Q: What does RPBE//rev-vdW-DF2 give for a SiBr surface species on C54-TiSi2(131) with Si and Ti in the outermost layer (axis lengths a < b < c) (remark: the same calculation in rev-vdW-DF2 missed its lab check; some starts fell apart, so it may be short-lived)?
A: The formation energy w.r.t. SiH4(g) + HBr(g) + H2(g) is -0.84 eV.

Q: What does RPBE//rev-vdW-DF2 give for CH2NCH adsorbed on Ni-terminated δ-Ni2Si(100) (axes b < a < c) (remark: the same calculation in rev-vdW-DF2 missed its lab check)?
A: The formation energy w.r.t. CH4(g) + NH3(g) + H2(g) is 3.76 eV.

Task: estimate the RPBE//rev-vdW-DF2 result for cyclo[CH2CHCHCHCHCHCHCH] adsorbed on Si-terminated PtSi(011) (axes b < a < c) (remark: the same calculation in rev-vdW-DF2 missed its lab check).
Answer: reaction energy of formation from gaseous CH4 and gaseous H2 10.08 eV

Task: estimate the RPBE//rev-vdW-DF2 result for CH3CH(CH3)NCCH3 adsorbed on Al/Ni-terminated NiAl(110) (remark: the same calculation in rev-vdW-DF2 missed its lab check).
Answer: formation energy w.r.t. CH4(g) + NH3(g) + H2(g) 5.56 eV

Q: What does HSE06 give for amorphous indium gallium oxide (In:Ga = 1:1) with self-trapped holes forming a peroxide defect of charge +2 (on atoms within a few Å of an O site at the top of the valence band, originally bonded to In at 2.00 Å, In at 2.04 Å, Fermi level at the conduction band minimum, against the perfect film) (remark: a learned potential made the glass; not checked against measurements, and a related check on crystals missed; one site in one model; includes a lasting rearrangement of the glass)?
A: The E_f (q = +2) is 3.02 eV.

Q: What does HSE06 give for the nitrogen-on-oxygen substitutional defect in InGaZnO4 (amorphous, low density, 5.53 g/cm³) (at an O site originally bonded to Ga at 1.88 Å, Zn at 1.99 Å, Ga at 2.02 Å, In at 2.31 Å, Fermi level at the conduction band minimum, against ½N2 and ½O2) (remark: a learned potential made the glass; not checked against measurements, and a related check on crystals missed; a single hole may be bound too weakly; one site in one model)?
A: The E_f (q = 0) is 4.87 eV.

Q: What does r2SCAN+rVV10//rev-vdW-DF2 give for tmm adsorbed on Ru(10-11) (tmm: trimethylenemethane) (remark: the same calculation in rev-vdW-DF2 missed its lab check)?
A: The reaction energy of formation from gaseous CH4 and gaseous H2 is 2.21 eV.

Q: What does HSE06 (relaxed in HSE06) give for amorphous indium zinc oxide (In:Zn = 5:1 in atomic ratio) with interstitial fluorine (at a site where it rests at charge -1 as a fluoride ion, with F bonded to Zn at 2.01 Å, In at 2.14 Å, Fermi level at the conduction band minimum, against ½F2) (remark: a learned potential made the glass; not checked against measurements; one site in one model)?
A: The E_f (q = -1) is -2.49 eV.

Q: What does RPBE//rev-vdW-DF2 give for Co(CH3CH(CH2)NC(CH3)NCH(CH3)CH3)(iPr-amd) adsorbed on Co(0001) (iPr-amd: N,N'-diisopropylacetamidinate) (remark: the same calculation in rev-vdW-DF2 missed its lab check)?
A: The formation energy w.r.t. Co(s) + CH4(g) + NH3(g) + H2(g) is 20.35 eV.

Q: What does HSE06 give for interstitial O in amorphous In-Ga-Zn-O with an In:Ga:Zn atomic ratio of 2:1:1 (at a site where it rests at charge 0 as a peroxide ion, with O bonded to Ga at 2.05 Å, In at 2.49 Å, In at 2.60 Å, and O bonded to In at 2.15 Å, In at 2.21 Å, Fermi level at the conduction band minimum, against ½O2) (remark: a learned potential made the glass; not checked against measurements, and a related check on crystals missed; one site in one model)?
A: The E_f (q = -2) is -0.70 eV.

Task: estimate the r2SCAN+rVV10//rev-vdW-DF2 result for Si-terminated IrSi(011) slab (axes b < a < c) carrying adsorbed CH2CC (remark: the same calculation in rev-vdW-DF2 missed its lab check).
Answer: reaction energy of formation from gaseous CH4 and gaseous H2 4.77 eV

Q: What does HSE06 give for Cl on O's site in amorphous In-Zn oxide (In:Zn = 1:1) (at an O site originally bonded to In at 2.10 Å, In at 2.14 Å, In at 2.17 Å, In at 2.18 Å, Fermi level at the conduction band minimum, against ½Cl2 and ½O2) (remark: a learned potential made the glass; not checked against measurements; one site in one model; includes a lasting rearrangement of the glass)?
A: The E_f (q = -1) is 4.32 eV.

Q: What does RPBE//rev-vdW-DF2 give for surface-bound CH3C(CH)OH on aluminum-terminated RuAl(100) (remark: the same calculation in rev-vdW-DF2 missed its lab check; some starts fell apart, so it may be short-lived)?
A: The formation energy w.r.t. CH4(g) + H2O(g) + H2(g) is 3.51 eV.

Task: estimate the optB88-vdW//rev-vdW-DF2 result for SiH3 adsorbed on the (110) facet of tetragonal-phase MoSi2 terminated by molybdenum and silicon (remark: the same calculation in rev-vdW-DF2 missed its lab check).
Answer: reaction energy of formation from gaseous SiH4 and gaseous H2 -0.93 eV

Task: estimate the HSE06 result for N occupying the oxygen site in amorphous 10:1:1 In-Ga-Zn oxide (at an O site originally bonded to In at 2.11 Å, In at 2.18 Å, In at 2.20 Å, In at 2.44 Å, Fermi level at the conduction band minimum, against ½N2 and ½O2) (remark: a learned potential made the glass; not checked against measurements, and a related check on crystals missed; a single hole may be bound too weakly; one site in one model).
Answer: E_f (q = 0) 4.66 eV

Q: What does optB88-vdW//rev-vdW-DF2 give for CH2 on Si/Ti-terminated Ti5Si3(0001) (remark: the same calculation in rev-vdW-DF2 missed its lab check; its magnetic state may differ from rev-vdW-DF2's; the program warned about an electronic state)?
A: The reaction energy of formation from gaseous CH4 and gaseous H2 is 0.01 eV.

Q: What does r2SCAN+rVV10//rev-vdW-DF2 give for Mo(NH3)(CO)3/β-Mo2N(001) (mixed Mo/N termination) (remark: the same calculation in rev-vdW-DF2 missed its lab check)?
A: The ΔEf (vs. Mo(s), CH4(g), H2O(g), NH3(g), H2(g)) is 2.83 eV.

Q: What does RPBE//rev-vdW-DF2 give for CH3C(CH)CH3* on γ-TiAl(110) with Al termination (remark: the same calculation in rev-vdW-DF2 missed its lab check)?
A: The reaction energy of formation from gaseous CH4 and gaseous H2 is 4.39 eV.

Q: What does r2SCAN+rVV10//rev-vdW-DF2 give for BBB on Al/Co-terminated CoAl(110) (remark: the same calculation in rev-vdW-DF2 missed its lab check; the slab's lower magnetic state isn't used)?
A: The reaction energy of formation from gaseous BH3 and gaseous H2 is -2.86 eV.

Q: What does r2SCAN+rVV10//rev-vdW-DF2 give for RhCl2 adsorbed on Rh(111) precovered with 9.9 O per nm² (1.01 nm² cell) (remark: the same calculation in rev-vdW-DF2 missed its lab check on clean surfaces; the layer rearranges into a higher form than its reference, and a lower one may exist; the search may have missed a lower arrangement of the layer; the slab's lower magnetic state isn't used)?
A: The E_f [reference phases: Rh(s), HCl(g), H2(g)] is 0.16 eV and the change in E_ads with respect to the pristine surface (positive = less strongly bound) is 1.74 eV.

Q: What does HSE06 give for interstitial O in amorphous In-Ga-Zn-O with an In:Ga:Zn atomic ratio of 5:1:6 (at a site where it rests at charge 0 as a peroxide ion, with O bonded to Zn at 2.15 Å, In at 2.26 Å, Zn at 2.45 Å, and O bonded to Zn at 2.01 Å, In at 2.23 Å, Ga at 2.32 Å, Fermi level at the conduction band minimum, against ½O2) (remark: a learned potential made the glass; not checked against measurements, and a related check on crystals missed; a single hole may be bound too weakly; one site in one model; includes a lasting rearrangement of the glass)?
A: The E_f (q = -1) is 1.00 eV.

Task: estimate the r2SCAN result for amorphous indium zinc oxide (In:Zn = 2:1 in atomic ratio) with interstitial oxygen (at a site where it rests at charge 0 as a peroxide ion, with O bonded to In at 2.18 Å, In at 2.28 Å, In at 2.38 Å, In at 2.59 Å, and O bonded to In at 2.23 Å, In at 2.33 Å, In at 2.49 Å, Fermi level at the conduction band minimum, against ½O2) (remark: a learned potential made the glass; not checked against measurements, and a related check on crystals missed; one site in one model).
Answer: E_f (q = 0) 0.83 eV and E_f (q = -2) -0.30 eV

Task: estimate the r2SCAN+rVV10//rev-vdW-DF2 result for AlH2(N(CH3)3) adsorbed on the Ir (111) facet (remark: the same calculation in rev-vdW-DF2 missed its lab check).
Answer: formation energy w.r.t. Al(s) + CH4(g) + NH3(g) + H2(g) -1.79 eV

Q: What does rev-vdW-DF2 give for CH on Al/Sc-terminated Al3Sc(111) (remark: this method missed its lab check)?
A: The reaction energy of formation from gaseous CH4 and gaseous H2 is 1.30 eV.

Q: What does r2SCAN+rVV10//rev-vdW-DF2 give for Al(C2H5)Cp adsorbed on Al-terminated Al3Ti(110) (remark: the same calculation in rev-vdW-DF2 missed its lab check)?
A: The E_f [reference phases: Al(s), CH4(g), H2(g)] is 6.83 eV.

Q: What does r2SCAN give for a near-interface hydrogen interstitial in HfO2/SiO2/strained Si0.75Ge0.25(001) (lattice-matched in plane to Si) (0.4 Å into the Si0.75Ge0.25 from interface 4, the lower (001) face of Si0.75Ge0.25 against SiO2, bonded to 2 Si at charge +1, bonded to 1 Si at charge -1, Fermi level at the VBM of Si0.75Ge0.25, against H2 molecules) (remark: one site in one model; its depth differs with its charge; not checked against measurements)?
A: The E_f (q = -1) is 0.25 eV.

Task: estimate the rev-vdW-DF2 result for CH on N/Ti-terminated TiN(100) (remark: this method missed its lab check).
Answer: reaction energy of formation from gaseous CH4 and gaseous H2 2.41 eV

Task: estimate the RPBE//rev-vdW-DF2 result for HfCp(NH) adsorbed on Hf/N-terminated HfN(100) (remark: the same calculation in rev-vdW-DF2 missed its lab check; the program warned about an electronic state).
Answer: formation energy w.r.t. Hf(s) + CH4(g) + NH3(g) + H2(g) 4.80 eV

Q: What does rev-vdW-DF2 give for atomic B adsorbed on Cu(111) (remark: this method missed its lab check)?
A: The reaction energy of formation from gaseous BH3 and gaseous H2 is 0.87 eV.

Q: What does rev-vdW-DF2 give for WBr surface species on an WSi2(112) slab (tetragonal, Si-terminated) (remark: this method missed its lab check)?
A: The E_f [reference phases: W(s), HBr(g), H2(g)] is -1.14 eV.

Q: What does HISS give for vacant O site near the junction of SiO2 with the (110) surface of Si (0.2 Å into the amorphous SiO2 from interface 1, at a site bonded to 2 Si, Fermi level at the VBM of Si, against O2 molecules) (remark: one site in one model; not converged with the cell's size; not checked against measurements)?
A: The E_f (q = +2) is 6.30 eV.

Task: estimate the rev-vdW-DF2 result for BHOC(CH3)(CHC(CH3)(O)) adsorbed on the Mo (321) facet (remark: this method missed its lab check).
Answer: formation energy referenced to gas-phase BH3, H2O, CH4 and H2 0.17 eV